Relaxed structures from a DFT study of these cases:
- a 2-atom Au cluster on monolayer 1T-SnS2
- a single Au adatom on monolayer 1T-SnS2
- a 3-atom Au cluster on monolayer 1T-SnS2
- a 4-atom Au cluster on monolayer 1T-SnS2
- a 5-atom Au cluster on monolayer 1T-SnS2
- a 6-atom Au cluster on monolayer 1T-SnS2

They can include metastable forms and reference structures, such as a clean host or a free molecule. Learned potentials proposed many of the starting structures, and made any amorphous part.

A slab (Au5S32Sn16), relaxed in r2SCAN+rVV10:
53
Lattice="14.6212 0 0 7.3106 12.6623 0 0 0 21.4" pbc="T T F"
S 3.658 2.111 2.021
S 7.302 2.146 1.985
S 10.96 2.103 2.018
S 14.621 2.11 2.024
S 5.518 5.296 1.958
S 9.138 5.276 2.008
S 12.779 5.258 1.999
S 16.45 5.278 2.021
S 7.31 8.442 2.008
S 10.935 8.424 1.975
S 14.622 8.42 1.985
S 18.303 8.416 1.985
S 9.116 11.603 1.999
S 12.775 11.618 1.985
S 16.457 11.612 1.98
S 20.095 11.605 2.018
Sn 7.323 0.056 3.392
Sn 5.484 3.239 3.438
Sn 3.719 6.296 3.438
Sn 14.584 6.303 3.447
Sn 12.749 9.471 3.397
Sn 16.503 9.479 3.391
Sn 10.922 12.644 3.448
Sn 10.967 0.001 3.489
Sn 14.609 0.001 3.495
Sn 9.151 3.177 3.492
Sn 12.789 3.154 3.495
Sn 16.442 3.162 3.498
Sn 7.339 6.347 3.483
Sn 10.962 6.324 3.481
Sn 5.499 9.503 3.492
Sn 9.13 9.496 3.481
S 14.642 10.564 4.836
S 9.118 1.05 4.939
S 5.453 1.064 4.926
S 3.672 4.231 4.949
S 7.308 4.234 4.943
S 5.493 7.378 4.943
S 12.801 7.402 4.934
S 16.442 7.356 4.926
S 18.262 10.537 4.939
S 10.983 10.55 4.934
S 1.834 1.046 4.96
S 12.781 1.048 4.969
S 10.969 4.226 4.965
S 14.616 4.231 4.96
S 9.146 7.391 4.958
S 7.316 10.552 4.965
Au 5.595 0.021 6.991
Au 15.611 8 6.992
Au 14.258 10.341 7.082
Au 14.525 8.842 9.22
Au 13.091 11.321 9.22

A slab (Au5S32Sn16), relaxed in r2SCAN+rVV10:
53
Lattice="14.6212 0 0 7.3106 12.6623 0 0 0 21.4" pbc="T T F"
S 12.796 5.262 1.949
S 3.656 2.106 2.012
S 7.312 2.107 2.011
S 10.967 2.105 2.012
S 14.622 2.105 2.013
S 5.485 5.245 1.973
S 9.096 5.265 1.976
S 16.491 5.264 1.976
S 7.315 8.429 2.039
S 18.273 8.43 2.038
S 10.947 8.453 1.979
S 14.642 8.452 1.98
S 9.133 11.636 2.005
S 16.456 11.637 2.005
S 20.103 11.605 2.033
S 12.793 11.662 1.976
Sn 10.93 6.289 3.362
Sn 14.657 6.289 3.363
Sn 12.793 9.566 3.387
Sn 3.65 0.013 3.489
Sn 7.316 0.013 3.489
Sn 10.975 0.008 3.499
Sn 14.612 0.008 3.499
Sn 1.828 3.15 3.486
Sn 5.483 3.138 3.488
Sn 9.138 3.15 3.486
Sn 12.794 3.16 3.474
Sn 3.71 6.291 3.453
Sn 7.256 6.291 3.454
Sn 20.104 9.5 3.515
Sn 9.136 9.552 3.457
Sn 16.451 9.552 3.458
S 12.793 7.362 4.806
S 10.966 4.252 4.926
S 14.62 4.252 4.926
S 9.124 7.385 4.919
S 16.46 7.384 4.92
S 10.982 10.543 4.935
S 14.603 10.542 4.936
S 1.828 1.05 4.967
S 5.482 1.041 4.963
S 9.139 1.05 4.967
S 12.792 1.068 4.968
S 3.66 4.218 4.95
S 7.306 4.219 4.95
S 5.483 7.358 4.961
S 7.321 10.557 4.97
S 18.264 10.558 4.97
Au 10.075 7.327 7.028
Au 15.513 7.319 7.03
Au 12.796 7.332 7.089
Au 11.371 7.287 9.298
Au 14.217 7.27 9.299

A slab (Au5S32Sn16), relaxed in PBEsol:
53
Lattice="14.5828 0 0 7.2914 12.629 0 0 0 21.3437" pbc="T T F"
S 3.63 2.119 1.948
S 16.41 5.241 1.949
S 14.59 8.39 1.904
S 12.739 11.597 1.904
S 7.298 2.109 2.006
S 10.92 2.12 2.035
S 14.553 2.087 1.999
S 12.718 5.238 1.98
S 5.485 5.272 1.964
S 9.127 5.292 1.997
S 7.324 8.415 1.996
S 10.911 8.404 1.976
S 18.235 8.422 2.005
S 9.072 11.552 1.978
S 16.446 11.601 1.985
S 20.055 11.554 2.035
Sn 5.446 3.194 3.43
Sn 16.395 3.151 3.447
Sn 3.665 6.277 3.432
Sn 14.561 6.288 3.393
Sn 12.754 9.469 3.366
Sn 16.384 9.455 3.386
Sn 10.902 12.622 3.39
Sn 14.557 12.618 3.387
Sn 0.003 0.001 3.497
Sn 10.97 0.02 3.48
Sn 9.108 3.242 3.482
Sn 12.762 3.16 3.497
Sn 7.305 6.322 3.492
Sn 10.952 6.329 3.501
Sn 5.538 9.423 3.48
Sn 9.133 9.477 3.5
S 14.565 10.513 4.842
S 1.831 1.047 4.933
S 5.407 1.044 4.931
S 3.644 4.208 4.932
S 14.584 4.219 4.935
S 16.369 7.318 4.933
S 12.8 7.396 4.926
S 10.981 10.544 4.925
S 9.123 1.076 4.971
S 12.773 1.06 4.978
S 7.262 4.218 4.957
S 10.949 4.234 4.976
S 5.461 7.338 4.957
S 9.129 7.376 4.971
S 7.318 10.522 4.975
S 18.255 10.521 4.969
Au 8.311 0.086 6.893
Au 15.381 8.213 6.948
Au 16.983 10.307 6.884
Au 12.986 12.37 6.94
Au 14.511 10.482 7.976

A slab (Au5S32Sn16), relaxed in rev-vdW-DF2:
53
Lattice="14.7316 0 0 7.3658 12.7579 0 0 0 21.5616" pbc="T T F"
S 14.741 8.471 1.928
S 12.865 11.721 1.929
S 3.667 2.143 2.006
S 7.359 2.133 2.028
S 11.043 2.15 2.04
S 14.713 2.116 2.042
S 5.532 5.319 2.01
S 9.21 5.347 2.009
S 12.859 5.291 2.004
S 16.579 5.293 2.003
S 7.395 8.492 2.009
S 11.021 8.489 1.978
S 18.418 8.496 2.027
S 9.171 11.681 2.004
S 16.608 11.715 1.99
S 20.273 11.678 2.039
Sn 14.707 6.354 3.445
Sn 12.878 9.562 3.385
Sn 16.551 9.556 3.411
Sn 11.014 12.749 3.448
Sn 14.71 12.746 3.412
Sn 0.005 0.001 3.537
Sn 11.089 0.023 3.481
Sn 5.503 3.225 3.496
Sn 12.894 3.194 3.538
Sn 16.563 3.184 3.521
Sn 9.202 3.276 3.497
Sn 3.704 6.343 3.494
Sn 7.377 6.385 3.536
Sn 11.06 6.392 3.516
Sn 5.597 9.521 3.496
Sn 9.224 9.572 3.515
S 14.708 10.619 4.871
S 1.847 1.05 5.004
S 5.478 1.046 4.995
S 9.221 1.085 4.989
S 12.894 1.065 5.02
S 3.684 4.253 5.012
S 7.353 4.257 5.013
S 11.054 4.278 5.012
S 14.723 4.267 5.004
S 5.522 7.428 5.012
S 16.535 7.409 4.992
S 9.227 7.454 5.005
S 12.909 7.472 4.961
S 7.39 10.624 5.011
S 11.084 10.632 4.961
S 18.44 10.632 4.989
Au 8.459 0.134 6.991
Au 17.233 10.44 6.99
Au 15.6 8.325 7.08
Au 13.176 12.556 7.093
Au 14.732 10.634 8.109

A slab (Au5S32Sn16), relaxed in PBEsol:
53
Lattice="14.5828 0 0 7.2914 12.629 0 0 0 21.3437" pbc="T T F"
S 5.504 5.283 1.944
S 3.655 2.105 2.009
S 7.279 2.141 1.972
S 10.93 2.096 1.993
S 14.585 2.106 2
S 12.744 5.244 1.976
S 9.119 5.264 1.985
S 16.41 5.27 2.009
S 7.296 8.423 1.985
S 10.906 8.402 1.956
S 14.586 8.4 1.977
S 18.254 8.39 1.971
S 9.09 11.572 1.977
S 12.745 11.589 1.977
S 16.402 11.575 1.976
S 20.04 11.575 1.993
Sn 7.299 0.062 3.396
Sn 5.471 3.233 3.436
Sn 3.713 6.278 3.437
Sn 14.542 6.282 3.438
Sn 12.713 9.444 3.392
Sn 16.463 9.448 3.395
Sn 10.888 12.61 3.438
Sn 10.938 0 3.472
Sn 14.568 0.002 3.478
Sn 12.754 3.144 3.478
Sn 9.129 3.171 3.476
Sn 16.398 3.153 3.487
Sn 7.323 6.333 3.466
Sn 10.935 6.308 3.471
Sn 5.488 9.478 3.476
Sn 9.108 9.473 3.471
S 14.604 10.536 4.843
S 5.424 1.062 4.941
S 9.103 1.053 4.934
S 7.295 4.229 4.938
S 16.391 7.323 4.941
S 5.487 7.361 4.938
S 12.77 7.38 4.934
S 10.953 10.526 4.934
S 18.223 10.514 4.934
S 1.822 1.042 4.954
S 12.745 1.044 4.96
S 3.658 4.216 4.951
S 10.942 4.213 4.957
S 14.574 4.214 4.954
S 9.122 7.372 4.952
S 7.297 10.527 4.957
Au 5.563 -0.001 6.974
Au 15.542 7.975 6.975
Au 14.221 10.315 7.073
Au 14.517 8.849 9.218
Au 13.098 11.303 9.218

A slab (Au5S32Sn16), relaxed in rev-vdW-DF2:
53
Lattice="14.7316 0 0 7.3658 12.7579 0 0 0 21.5616" pbc="T T F"
S 3.685 2.124 2.03
S 11.044 2.119 2.024
S 14.732 2.127 2.033
S 7.36 2.163 1.987
S 5.566 5.34 1.958
S 9.21 5.316 2.014
S 12.874 5.295 2.006
S 16.573 5.319 2.03
S 7.367 8.508 2.014
S 11.016 8.486 1.981
S 14.732 8.485 1.995
S 18.444 8.481 1.987
S 9.181 11.691 2.006
S 12.872 11.705 1.995
S 16.579 11.698 1.989
S 20.248 11.694 2.024
Sn 7.378 0.061 3.417
Sn 12.841 9.54 3.425
Sn 16.632 9.548 3.416
Sn 11.05 0.001 3.515
Sn 14.718 0.002 3.523
Sn 9.222 3.201 3.518
Sn 12.886 3.177 3.523
Sn 16.567 3.186 3.528
Sn 5.528 3.268 3.457
Sn 3.752 6.343 3.457
Sn 14.69 6.348 3.474
Sn 7.396 6.397 3.507
Sn 11.045 6.372 3.509
Sn 5.542 9.575 3.518
Sn 9.199 9.569 3.509
Sn 11.001 12.737 3.475
S 14.756 10.646 4.88
S 1.846 1.053 5.008
S 5.489 1.076 4.972
S 9.188 1.057 4.985
S 12.875 1.054 5.016
S 3.704 4.264 4.993
S 7.362 4.267 4.987
S 11.052 4.258 5.011
S 14.725 4.262 5.008
S 5.535 7.432 4.987
S 9.215 7.447 5.003
S 16.567 7.405 4.972
S 12.895 7.456 4.982
S 7.372 10.632 5.011
S 11.063 10.629 4.982
S 18.4 10.618 4.985
Au 5.641 0.031 7.051
Au 15.739 8.059 7.051
Au 14.38 10.428 7.144
Au 14.657 8.92 9.304
Au 13.211 11.421 9.304

A slab (Au6S32Sn16), relaxed in r2SCAN+rVV10:
54
Lattice="14.6212 0 0 7.3106 12.6623 0 0 0 21.4" pbc="T T F"
S 3.68 2.124 2.009
S 7.305 2.103 2.019
S 10.942 2.127 2.01
S 14.655 2.101 1.977
S 5.482 5.287 2.018
S 9.149 5.274 2.018
S 12.799 5.294 1.99
S 16.444 5.273 1.993
S 7.311 8.415 2.009
S 14.621 8.442 2.005
S 18.26 8.435 1.989
S 10.967 8.45 1.992
S 9.115 11.584 1.977
S 12.811 11.596 1.99
S 16.456 11.605 1.992
S 20.099 11.642 1.976
Sn 12.847 3.147 3.42
Sn 10.975 6.362 3.449
Sn 20.092 9.553 3.418
Sn 10.924 12.624 3.418
Sn 0 -0.001 3.466
Sn 10.955 0.016 3.478
Sn 1.846 3.167 3.478
Sn 5.484 3.184 3.486
Sn 9.122 3.158 3.49
Sn 7.327 6.321 3.487
Sn 14.618 6.333 3.473
Sn 18.246 6.323 3.451
Sn 9.129 9.479 3.479
Sn 12.796 9.498 3.472
Sn 16.449 9.494 3.471
Sn 14.644 12.64 3.452
S 1.823 1.045 4.923
S 5.457 0.993 4.928
S 12.803 1.054 4.923
S 11.032 4.235 4.931
S 14.634 4.215 4.929
S 5.44 7.437 4.927
S 12.789 7.389 4.94
S 16.447 7.383 4.94
S 10.954 10.541 4.929
S 7.303 10.559 4.924
S 14.624 10.552 4.94
S 18.27 10.566 4.929
S 9.129 1.045 4.963
S 3.65 4.232 4.963
S 7.307 4.22 4.963
S 9.15 7.38 4.965
Au 6.297 1.675 7.016
Au 10.014 4.618 7.015
Au 5.61 6.368 7.014
Au 8.249 2.957 8.156
Au 5.744 4.037 8.155
Au 7.929 5.669 8.158

A slab (Au6S32Sn16), relaxed in r2SCAN+rVV10:
54
Lattice="14.6212 0 0 7.3106 12.6623 0 0 0 21.4" pbc="T T F"
S 3.679 2.124 2.007
S 7.284 2.125 2.01
S 10.966 2.119 1.996
S 14.617 2.121 1.996
S 5.483 5.246 2.01
S 9.163 5.29 1.973
S 12.793 5.274 2.011
S 16.424 5.291 1.97
S 7.318 8.438 1.996
S 10.964 8.442 2.011
S 14.62 8.441 2.01
S 18.267 8.437 1.995
S 9.146 11.598 1.996
S 12.794 11.578 1.97
S 16.441 11.601 1.994
S 20.105 11.607 1.971
Sn 9.155 3.183 3.436
Sn 16.434 3.184 3.432
Sn 7.334 6.338 3.436
Sn 18.253 6.334 3.433
Sn 10.974 12.641 3.433
Sn 14.612 12.64 3.434
Sn 5.481 3.165 3.511
Sn 12.793 3.173 3.484
Sn 10.971 6.334 3.478
Sn 14.617 6.334 3.478
Sn 9.145 9.493 3.484
Sn 12.794 9.491 3.478
Sn 16.442 9.493 3.481
Sn 20.104 9.523 3.453
Sn 18.299 12.648 3.453
Sn 21.911 12.65 3.454
S 5.48 0.998 4.943
S 12.794 1.056 4.933
S 3.605 4.247 4.943
S 10.968 4.221 4.943
S 14.622 4.22 4.94
S 9.139 7.388 4.943
S 12.794 7.387 4.949
S 16.45 7.389 4.941
S 7.311 10.552 4.934
S 10.966 10.553 4.94
S 14.624 10.551 4.941
S 18.277 10.552 4.934
S 1.807 1.044 4.952
S 9.159 1.038 4.954
S 7.367 4.254 4.953
S 5.478 7.413 4.954
Au 2.937 1.698 6.965
Au 8.008 1.662 6.956
Au 5.442 6.104 6.957
Au 6.824 3.94 7.615
Au 5.473 1.598 7.734
Au 4.12 3.942 7.739

A slab (Au6S32Sn16), relaxed in r2SCAN+rVV10:
54
Lattice="14.6212 0 0 7.3106 12.6623 0 0 0 21.4" pbc="T T F"
S 14.57 8.511 1.803
S 18.323 8.496 1.843
S 16.443 5.128 1.875
S 5.526 5.189 1.944
S 12.746 5.173 1.913
S 7.336 8.478 1.947
S 10.922 8.485 1.922
S 9.128 5.22 1.977
S 12.768 11.646 2.041
S 16.497 11.626 2.041
S 3.678 2.132 2.118
S 7.341 2.096 2.078
S 10.944 2.094 2.076
S 14.607 2.137 2.146
S 9.128 11.675 2.087
S 20.1 11.662 2.097
Sn 3.672 6.331 3.208
Sn 14.585 6.344 3.153
Sn 16.445 9.482 3.28
Sn 7.333 6.339 3.41
Sn 10.932 6.342 3.373
Sn 5.518 9.499 3.402
Sn 12.754 9.511 3.361
Sn 1.849 3.147 3.547
Sn 5.556 3.144 3.541
Sn 12.72 3.148 3.542
Sn 9.139 9.517 3.468
Sn 3.669 0.003 3.586
Sn 7.315 0.024 3.596
Sn 10.954 0.034 3.598
Sn 14.623 0.007 3.61
Sn 9.14 3.165 3.558
S 16.393 7.355 4.648
S 5.474 7.392 4.838
S 12.794 7.389 4.788
S 9.14 7.39 4.896
S 3.688 4.301 4.97
S 7.33 4.263 4.979
S 10.956 4.278 4.969
S 14.62 4.313 4.951
S 14.638 10.357 4.983
S 18.273 10.358 4.985
S 7.302 10.51 4.976
S 10.986 10.508 4.96
S 1.838 1.085 5.06
S 5.461 1.101 5.07
S 9.168 1.112 5.085
S 12.794 1.077 5.071
Au 14.579 8.512 6.526
Au 18.195 8.511 6.565
Au 14.749 5.654 6.839
Au 3.391 5.814 6.771
Au 16.491 7.377 8.24
Au 13.88 7.208 8.79

A slab (Au6S32Sn16), relaxed in r2SCAN+rVV10:
54
Lattice="14.6212 0 0 7.3106 12.6623 0 0 0 21.4" pbc="T T F"
S 16.468 5.204 1.83
S 14.62 2.065 1.934
S 12.711 5.273 1.939
S 14.524 8.509 1.922
S 18.327 8.461 1.858
S 16.418 11.647 1.938
S 20.146 11.614 1.948
S 7.331 2.126 2.032
S 10.929 2.134 1.973
S 5.495 5.243 2.045
S 3.7 2.092 2.055
S 9.098 5.278 2.077
S 7.359 8.427 2.052
S 10.988 8.432 2.126
S 9.189 11.583 2.073
S 12.807 11.605 2.107
Sn 14.615 6.291 3.22
Sn 18.259 6.346 3.297
Sn 16.46 9.509 3.262
Sn 10.983 0.026 3.408
Sn 12.786 3.14 3.408
Sn 16.419 3.134 3.372
Sn 5.516 9.519 3.389
Sn 7.338 0.055 3.512
Sn 5.542 3.132 3.524
Sn 9.146 3.167 3.535
Sn 10.912 6.287 3.537
Sn 7.322 12.654 3.469
Sn 3.659 0.002 3.575
Sn 7.308 6.334 3.591
Sn 9.145 9.496 3.584
Sn 12.788 9.518 3.561
S 16.408 7.349 4.694
S 14.613 4.222 4.826
S 12.799 1.061 4.909
S 3.545 4.287 4.931
S 18.285 10.52 4.861
S 1.802 1.1 4.955
S 5.502 1.065 5.026
S 9.175 1.062 4.968
S 7.316 4.195 5.034
S 10.99 4.185 4.973
S 12.854 7.352 4.986
S 5.347 7.475 4.987
S 7.276 10.565 4.965
S 14.697 10.555 4.985
S 9.149 7.38 5.055
S 10.986 10.556 5.056
Au 18.251 8.551 6.529
Au 16.813 5.013 6.696
Au 14.214 7 6.853
Au 15.696 9.492 6.873
Au 16.581 7.365 8.193
Au 15.076 5.196 8.649

A slab (Au6S32Sn16), relaxed in PBEsol:
54
Lattice="14.5828 0 0 7.2914 12.629 0 0 0 21.3437" pbc="T T F"
S 20.052 11.577 1.899
S 3.709 2.141 2.045
S 10.928 2.126 1.963
S 14.595 2.125 1.962
S 9.13 5.271 1.966
S 12.758 5.266 1.972
S 16.39 5.273 1.963
S 7.306 8.401 1.963
S 10.939 8.416 1.972
S 14.579 8.417 1.97
S 18.215 8.399 1.962
S 9.138 11.577 1.962
S 12.761 11.558 1.963
S 16.381 11.575 1.963
S 7.225 2.145 2.051
S 5.47 5.185 2.051
Sn 9.139 3.174 3.446
Sn 12.763 3.17 3.449
Sn 16.387 3.177 3.443
Sn 7.318 6.328 3.446
Sn 18.201 6.32 3.444
Sn 9.127 9.468 3.45
Sn 16.393 9.464 3.448
Sn 20.05 9.507 3.395
Sn 10.945 12.603 3.444
Sn 14.574 12.602 3.444
Sn 18.259 12.611 3.395
Sn 21.844 12.612 3.397
Sn 10.943 6.318 3.458
Sn 14.575 6.319 3.455
Sn 12.759 9.463 3.455
Sn 5.464 3.155 3.606
S 1.77 1.022 4.95
S 12.759 1.044 4.889
S 10.963 4.21 4.935
S 14.565 4.212 4.934
S 9.127 7.389 4.935
S 12.759 7.367 4.934
S 16.393 7.382 4.933
S 7.284 10.528 4.889
S 10.929 10.508 4.934
S 14.59 10.506 4.932
S 18.234 10.528 4.887
S 5.465 0.948 5.026
S 9.165 1.015 4.951
S 3.554 4.258 5.025
S 7.387 4.265 5.026
S 5.461 7.43 4.951
Au 8 1.639 6.873
Au 2.904 1.679 6.883
Au 5.417 6.109 6.874
Au 6.795 3.924 7.461
Au 5.453 1.591 7.594
Au 4.104 3.928 7.599

A slab (Au6S32Sn16), relaxed in rev-vdW-DF2:
54
Lattice="14.7316 0 0 7.3658 12.7579 0 0 0 21.5616" pbc="T T F"
S 3.712 2.143 2.012
S 7.333 2.149 2.019
S 11.052 2.141 2.004
S 14.731 2.138 2.002
S 5.527 5.276 2.019
S 9.233 5.331 1.978
S 12.887 5.315 2.017
S 16.547 5.332 1.975
S 7.379 8.501 2.003
S 11.046 8.504 2.017
S 14.732 8.506 2.015
S 18.401 8.502 2.002
S 9.216 11.688 2.002
S 12.891 11.664 1.975
S 16.563 11.684 2.002
S 20.256 11.695 1.971
Sn 5.519 3.187 3.543
Sn 9.225 3.208 3.461
Sn 12.893 3.199 3.51
Sn 16.559 3.21 3.456
Sn 7.391 6.385 3.461
Sn 11.053 6.381 3.507
Sn 14.725 6.382 3.503
Sn 18.39 6.381 3.456
Sn 9.217 9.566 3.51
Sn 12.889 9.562 3.504
Sn 16.563 9.562 3.51
Sn 20.256 9.598 3.473
Sn 11.059 12.736 3.456
Sn 14.721 12.736 3.456
Sn 18.439 12.743 3.472
Sn 22.073 12.744 3.476
S 5.522 1.001 5
S 9.23 1.044 4.999
S 1.819 1.051 4.998
S 12.889 1.066 4.978
S 11.054 4.249 4.99
S 3.628 4.282 5
S 7.422 4.286 5.006
S 14.735 4.252 4.987
S 9.207 7.449 4.99
S 12.89 7.442 4.997
S 16.575 7.44 4.986
S 5.519 7.471 4.999
S 7.368 10.63 4.978
S 11.049 10.635 4.988
S 14.731 10.634 4.986
S 18.412 10.631 4.975
Au 2.951 1.706 7.021
Au 8.07 1.667 7.013
Au 5.477 6.156 7.013
Au 6.872 3.968 7.669
Au 5.511 1.603 7.796
Au 4.144 3.972 7.801

A slab (Au6S32Sn16), relaxed in PBEsol:
54
Lattice="14.5828 0 0 7.2914 12.629 0 0 0 21.3437" pbc="T T F"
S 14.53 8.472 1.78
S 18.269 8.471 1.811
S 16.396 5.104 1.876
S 5.509 5.178 1.928
S 12.71 5.151 1.92
S 7.322 8.448 1.92
S 10.897 8.454 1.903
S 7.327 2.091 2.043
S 9.106 5.21 1.964
S 12.766 11.633 2.023
S 16.422 11.614 2.028
S 3.662 2.132 2.105
S 10.918 2.08 2.072
S 14.569 2.142 2.144
S 9.11 11.648 2.055
S 20.042 11.649 2.063
Sn 3.66 6.311 3.201
Sn 14.546 6.321 3.162
Sn 12.726 9.483 3.34
Sn 16.399 9.454 3.252
Sn 7.316 6.322 3.408
Sn 10.9 6.322 3.381
Sn 5.504 9.485 3.361
Sn 9.117 9.494 3.448
Sn 5.55 3.132 3.519
Sn 9.116 3.159 3.545
Sn 3.658 0.003 3.567
Sn 7.296 0.034 3.561
Sn 10.928 0.028 3.606
Sn 14.585 0.008 3.593
Sn 1.843 3.138 3.565
Sn 12.68 3.135 3.558
S 16.352 7.348 4.666
S 5.437 7.399 4.845
S 12.772 7.382 4.807
S 9.116 7.378 4.9
S 10.962 10.481 4.943
S 5.474 1.079 5.047
S 7.31 4.248 4.976
S 3.692 4.279 4.973
S 10.911 4.264 4.984
S 14.583 4.304 4.978
S 14.599 10.331 4.96
S 18.229 10.324 4.97
S 7.282 10.482 4.957
S 1.84 1.066 5.062
S 9.11 1.099 5.072
S 12.765 1.069 5.083
Au 18.238 8.41 6.448
Au 14.531 8.454 6.441
Au 14.837 5.664 6.822
Au 17.893 5.744 6.751
Au 16.493 7.456 8.185
Au 13.903 7.226 8.757

A slab (Au6S32Sn16), relaxed in rev-vdW-DF2:
54
Lattice="14.7316 0 0 7.3658 12.7579 0 0 0 21.5616" pbc="T T F"
S 14.683 8.571 1.802
S 18.459 8.558 1.839
S 5.569 5.226 1.947
S 12.841 5.208 1.923
S 16.567 5.158 1.884
S 7.395 8.543 1.949
S 11.002 8.549 1.925
S 9.195 5.26 1.984
S 12.87 11.741 2.047
S 3.705 2.147 2.128
S 7.401 2.113 2.08
S 11.025 2.108 2.087
S 16.613 11.714 2.05
S 9.198 11.769 2.094
S 20.251 11.758 2.1
S 14.716 2.156 2.164
Sn 3.7 6.376 3.227
Sn 14.697 6.39 3.175
Sn 16.57 9.545 3.298
Sn 7.388 6.389 3.438
Sn 11.011 6.391 3.399
Sn 5.561 9.574 3.414
Sn 12.85 9.582 3.377
Sn 9.208 9.592 3.494
Sn 3.697 0.002 3.616
Sn 7.372 0.032 3.618
Sn 11.037 0.038 3.629
Sn 14.733 0.007 3.642
Sn 1.867 3.167 3.584
Sn 5.605 3.165 3.562
Sn 9.208 3.193 3.588
Sn 12.808 3.171 3.576
S 16.518 7.406 4.7
S 12.892 7.451 4.833
S 9.21 7.449 4.943
S 5.508 7.457 4.883
S 3.728 4.333 5.013
S 7.385 4.294 5.027
S 11.032 4.312 5.021
S 14.727 4.352 5
S 14.749 10.423 5.022
S 18.413 10.425 5.026
S 7.356 10.588 5.019
S 11.072 10.586 5.004
S 1.854 1.091 5.114
S 5.507 1.109 5.115
S 9.232 1.123 5.135
S 12.89 1.086 5.124
Au 14.666 8.562 6.553
Au 18.373 8.551 6.584
Au 3.423 5.834 6.832
Au 14.842 5.704 6.896
Au 16.633 7.448 8.283
Au 14.004 7.287 8.871
